First-principles data

r2SCAN meta-GGA predicts that a Ga vacancy near the Al2O3/As-terminated In0.5Ga0.5As(001) interface (In0.5Ga0.5As side of interface 1 (upper As-terminated (001) face, against Al2O3), 8.3 Å deep, coordinated by 4 As) (remark: one site in one model; one charge is only metastable; the defect moves or rebonds away from this site; not converged with the cell's size; a broken-symmetry spin state; the same calculation in HSE06 missed its lab check) has a transition level above valence band of In0.5Ga0.5As (0/-1) of 0.37 eV.